Computed values

| formula | space group | system | functional | result | lab value |
|---|---|---|---|---|---|
| Ag3ZnIn3 | P63/mmc | (0001) surface, 11.1 Å film | GGA-PBEsol | electron work function 4.21 eV | - |
| Au₂SrSiSe₄ | I222, #23 | - | HISS | theoretical E_g^dir 2.568 eV | - |
| Sc₂O₂ClBr | Pmm2, #25 | - | evGW0@r²SCAN | theoretical bandgap energy 7.06 eV | - |
| InTi₃S₆(112̄0) | R3̄, #148 | 5.8-Å-thick slab | r²SCAN+D3(BJ)-ATM | surface formation energy 0.51 J/m² | - |
| Sc₅Si₃ | P6₃/mcm, #193 | hafnium at the scandium position (Hf_Sc) (8-fold site), 1-in-30 replacement | HSE06 hybrid DFT | DOS within ~0.4 eV of E_F 0.439 states/eV per atom | - |
| yuanjiangite (SnAu) | - | palladium at the gold position (Pd_Au), 1-in-16 replacement | r2SCAN meta-GGA | DOS within ~0.4 eV of E_F 0.325 states/eV per atom | - |
| AlInTiHf | P4mm, #99 | zirconium at the hafnium position (Zr_Hf), 1-in-8 replacement | HSE06 hybrid DFT | DOS within ~0.4 eV of E_F 0.533 states/eV per atom | - |
| SnS | I4/m, #87 | - | HSE06 hybrid DFT | unit cell dimension a 11.48 Å; lattice parameter c 3.760 Å; mass density 4.040 g/cc; average nearest-neighbor distance 2.570 Å; minimum distance between any two atoms 2.570 Å | SnS (Pnma): density = 5.08 g/cm³ (288 to 298 K) |